Sc4N2O3 in C2/m; DFT (r2SCAN); D_calc 3.808 g/cm^3; average nearest-neighbour interatomic distance 2.073 Å; a 10.38 Å; cell length b 3.153 Å; lattice constant c 8.040 Å; β (conventional cell) 122.0 degrees
Ti2CuAl3 in Pm; DFT (r2SCAN); D_calc 4.335 g/cm^3; average nearest-neighbour interatomic distance 2.602 Å; a 4.458 Å; cell length b 3.067 Å; lattice constant c 7.090 Å; β (conventional cell) 108.3 degrees
In6P3As2Sb in Pmm2; DFT (r2SCAN); D_calc 5.187 g/cm^3; average nearest-neighbour interatomic distance 2.614 Å; a 4.303 Å; cell length b 4.303 Å; lattice constant c 18.22 Å; average distance from the In site to its 4 nearest neighbors 2.635 Å
Sr3MgCo2O6 in C2; DFT (r2SCAN) (remark: not the ground state); D_calc 4.575 g/cm^3; average nearest-neighbour interatomic distance 2.054 Å; a 9.828 Å; cell length b 5.661 Å; lattice constant c 6.537 Å; β (conventional cell) 90.10 degrees
Ba3Pt3AlZn2In3 in Cm; DFT (r2SCAN); D_calc 7.770 g/cm^3; average nearest-neighbour interatomic distance 2.863 Å; a 7.826 Å; cell length b 13.55 Å; lattice constant c 6.582 Å; β (conventional cell) 113.4 degrees
CsAgH2I4 in I422; DFT (r2SCAN); D_calc 4.521 g/cm^3; average nearest-neighbour interatomic distance 2.352 Å; a 8.078 Å; lattice constant c 8.447 Å; average distance from the Ag site to its 8 nearest neighbors 3.675 Å
BaMgO2 in P3_121; DFT (r2SCAN); D_calc 4.735 g/cm^3; average nearest-neighbour interatomic distance 2.132 Å; a 5.902 Å; lattice constant c 6.753 Å; average distance from the Mg site to its 4 nearest neighbors 1.967 Å
MgGaScSe2Te2 in C2; DFT (r2SCAN); D_calc 4.208 g/cm^3; average nearest-neighbour interatomic distance 2.541 Å; a 8.323 Å; cell length b 12.10 Å; lattice constant c 5.926 Å; β (conventional cell) 133.1 degrees
Cs2PtS2 in Immm; DFT (r2SCAN); D_calc 5.968 g/cm^3; average nearest-neighbour interatomic distance 2.850 Å; a 3.702 Å; cell length b 7.538 Å; lattice constant c 10.47 Å; average distance from the Cs site to its 17 nearest neighbors 3.894 Å
ScHfN2 in R-3m; DFT (r2SCAN); D_calc 9.104 g/cm^3; average nearest-neighbour interatomic distance 2.248 Å; a 3.189 Å; lattice constant c 15.63 Å; average distance from the Hf site to its 6 nearest neighbors 2.240 Å
ScS in P-6m2; DFT (r2SCAN); D_calc 3.530 g/cm^3; average nearest-neighbour interatomic distance 2.642 Å; a 3.522 Å; lattice constant c 3.373 Å; average distance from the S site to its 6 nearest neighbors 2.642 Å [measured: ScS (Fm-3m): density = 3.59 g/cm³ (pycnometry)]
Au3SnBiSb in Cmcm; DFT (r2SCAN); D_calc 11.97 g/cm^3; average nearest-neighbour interatomic distance 2.837 Å; a 5.767 Å; cell length b 17.34 Å; lattice constant c 5.774 Å; average nearest-neighbor distance around Sb (CN = 6) 2.865 Å